According to r²SCAN, MgTeO3 [R-3] has an elastic shear modulus of 21 GPa and an E of 50 GPa.
According to r²SCAN, Mn₂IrGe [No. 123] has a formation energy from the elements of -0.35 eV atom⁻¹.
According to r²SCAN, Pa₂Sn₄O₉ [No. 87] has a volume of 18.4 A^3/atom.
According to r²SCAN, WBeB [No. 189] has a calculated E_g of 0.00 eV.
According to r²SCAN, CsFeSe2 [C2/c] has a maximum local magnetic moment of 3.38 Bohr magnetons, a volume magnetization μ_0M of 0.00 T and an energy by which FM order is favored over the best competing order of -520 meV per magnetic atom.
According to r²SCAN+rVV10, FeNi₂Bi [No. 12] has a total magnetic moment per atom of 1.07 μB per atom.
At the r²SCAN level, Ba₂Co₅P₄ [No. 12] shows a density ρ of 6.29 g/cm³, an energy above the convex hull of competing phases of 60 meV atom⁻¹, a cohesive energy E_c of 4.47 eV atom⁻¹ and a total DOS at the Fermi energy of 0.46 per eV per atom.
According to HSE06+D3, CdTe [No. 55] has a formation energy from the elements of -0.44 eV atom⁻¹. Measurements on CdTe (F-43m) find a formation enthalpy of -92.5 kJ/mol (single crystal, 298 K).
At the r²SCAN level, KNaTi2Te4 [P2/c] shows a formation energy from the elements of -1.00 eV atom⁻¹.
According to r²SCAN, Sc3In2N5 [C2/m] has a total magnetic moment per atom of 0.00 μB per atom.
At the r²SCAN level, LiNiN [No. 26] shows a K_0 of 66 GPa.
At the HSE06 level, LaYMn₂As₂Te₂ [No. 25] shows a calculated direct band gap of 0.70 eV and a calculated band gap in the presence of spin-orbit coupling of 0.54 eV.
According to r²SCAN, BaSnSb₂S₆ [No. 148] has a density ρ of 4.22 g/cm³, an energy above the convex hull of competing phases of 39 meV atom⁻¹ and a cohesive energy E_c of 3.62 eV atom⁻¹.
At the r²SCAN level, Ti₄CoIr [No. 216] shows a formation energy from the elements of -0.53 eV atom⁻¹.
According to HSE06, Cu₁₀W₈O₂₉ [No. 12] has a formation energy from the elements of -1.59 eV atom⁻¹.
At the r²SCAN+U+rVV10 level, BiCoGeO₅ [No. 15] shows a volume of 12.0 A^3/atom.
At the r²SCAN+U level, Li₃Co₂CrO₆ [No. 164] shows a K_0 of 155 GPa.
According to r²SCAN, Ni₂Pd₁₁Sb₂ [No. 12] (remark: the magnetic order is undecided) has a total magnetic moment per atom of 0.18 μB per atom.
According to r²SCAN+U, ZnNiFe₄O₈ [No. 216] has a total magnetic moment per atom of 1.29 μB per atom. In the lab, Zn0.5Ni0.5Fe2O4 (alloy, spinel, Fd-3m) shows a saturation moment per atom of 0.714 μB (low temperature).
At the r²SCAN level, La₅Mn₃N₈ [No. 63] shows a total magnetic moment per atom of 0.00 μB per atom.
According to r²SCAN, TmTe [P-6m2] has a formation energy from the elements of -1.43 eV atom⁻¹.
According to r²SCAN+rVV10, Bi₂Sc₄Se₉ [No. 12] has a volume of 26.4 A^3/atom.
At the r²SCAN level, SrZnSn₅ [No. 139] shows a formation energy from the elements of -0.14 eV atom⁻¹.
According to r²SCAN, ZnTaN₂ [No. 186] (remark: the magnetic order is undecided) has a total magnetic moment per atom of 0.18 μB per atom.